DFT results

formula	space group	case	method	result
Ni3Fe4(PO4)6	P-1	-	r2SCAN+U and HSE06	largest ωLO among the polar modes 1249 cm^-1
rhombohedral Sr2BiIrO6	R-3, no. 148	-	PBEsol+U	electronic dielectric constant 19.5; vibrational part of the static dielectric constant 33.0; refractive index 4.42; birefringence 0.455; optical reflectivity at photon energies below Eg 0.398; αel 29.0 Å³ per formula unit
hexagonal LaInO3	P63cm, no. 185	evaluated at temperature T = 300 K	r2SCAN meta-GGA	median free path ℓ of the phonons that carry heat 150 nm; median group velocity of heat-carrying phonons 2.8 km s⁻¹; τ_median of heat-conducting phonons 48 ps
triclinic Li6Zr6HCl18	P1, no. 1	-	r2SCAN and HSE06	total (electronic + ionic) dielectric constant 9.4